First-principles data

[PBEsol ΔSCF on r2SCAN+rVV10 geometries] pristine α-Al2O3(0001), surface Al atom (bonded to 3 O, and to O of the adsorbate; 0.3 Å above the adsorbate-free surface's top heavy atom) beside intact adsorbed acetic acid, adsorbed at an areal density of 0.73/nm² (remark: its calibration, in a metal, may not carry over; at best metastable, as a reacted form is lower): Al 2p3/2 binding energy (referenced to the vacuum level of the adsorbate-free surface, calibrated to one measured line) = 78.44 eV